Simulation summary

GeSi4 in C2/m by r²SCAN => volume 20.6 Å³/atom
Mg3BeO4 in P63mc by r²SCAN => mean electron effective mass 0.42 m_e
SrAgO2 in P4/mmm by LDA => lowest optical phonon at the zone centre (negative if imaginary) 88.91 cm⁻¹
Al4NAs2P in I-4 by PET-OMAD-S (machine-learned potential) => shear modulus (Hill average) 44.46 GPa, Young's modulus (Hill average) 115.2 GPa, elastic constant C11 132.2 GPa, elastic constant C12 74.97 GPa, elastic constant C13 74.19 GPa, elastic constant C33 132.4 GPa
Sr2PdCu in R3m by GGA-PBEsol => elastic Debye temperature 162.5 K
MgWPt2 in P4/mmm by r²SCAN => resistivity times mean free path, ρλ (along c) 11.61 10⁻¹⁶ Ω m²
CsRb5Cl2Br4 in C2/m by r²SCAN => volume 40.8 Å³/atom
AuInTe4 in C2/m by GGA-PBEsol => volume 27.5 Å³/atom
Mo2CrMn3 in R-3m by r2SCAN+rVV10 => volume 12.2 Å³/atom
RbKPdH2 in I4mm by MGGAC => hole mass (harmonic mean over directions) 1.294 m_e
Ca2IrH5 in I4mm by GGA-PBEsol => formation energy -0.67 eV/atom
Cs2SnF3Br in I4mm by LDA => hole mass (harmonic mean over directions) 1.124 m_e
L12 Fe3Ga by HSE06 => density of states within about 0.2 eV of the Fermi level 0.518 states/eV per atom, spin polarisation near the Fermi level -51.02 %, largest spin moment on one atom 2.929 μB; vs lab value: Fe3Ga (Fm-3m): ordered moment = 2.18 μB (for Fe, 298 K, site D)
GaAl2AsBi2 in P3m1 by B3LYP (remark: doubtful: the k-mesh, or the interpolation on it, may be too coarse) => computed smallest direct gap 0.385 eV
Cr4IrRh3 in I4/mmm by LAK (remark: doubtful: it includes the strain energy of another functional's geometry) => energy of mixing from CrRh and CrIr in the P4/mmm structure -8.023 meV/atom
SrMg2P2O8 in R-3, in the unit cell of BaMg2P2O8 by B3LYP => computed smallest direct gap 7.388 eV
Hf2SiGeO8 in C222 by r2SCAN+D3(BJ) (remark: doubtful: it includes the strain energy of another functional's geometry) => formation energy -2.93 eV/atom
BaRhSnGe2 in I4mm by GGA-PBEsol => lowest optical phonon at the zone centre (negative if imaginary) 82.85 cm⁻¹, resistivity from phonons at 300 K (in the basal plane) 23.87 μΩ cm, resistivity from phonons at 300 K (along c) 20.46 μΩ cm, electron-phonon coupling constant λ 0.328, electrons' mean free path at 300 K 10.19 nm
HgSc4As4S in R3m by HSE06 => mean electron effective mass 0.39 m_e
NiSn2Pb2 in Immm by HSE06 (remark: doubtful: the cell and its end members may not have kept one structure) => energy of mixing from NiSn4 and NiPb4 in the I4/mmm structure -2.360 meV/atom
Ru2PdAl2 in Fmm2 by AM05 => density of states within about 0.4 eV of the Fermi level 0.960 states/eV per atom
Mg4Mn4Si3Ge in I4mm by r2SCAN+rVV10 (remark: not the ground state) => net magnetic moment 0.81 μB/atom
KMgCuSe2 in P2/c by r2SCAN+SOC => computed band gap 2.54 eV
Ag2MgSiTe4 in I-42m by SevenNet-l3i5 (machine-learned potential) => elastic constant C44 13.42 GPa, Poisson's ratio (Hill average) 0.361, longitudinal speed of sound in a polycrystal 3.213 km/s, transverse speed of sound in a polycrystal 1.498 km/s, elastic Debye temperature 157.9 K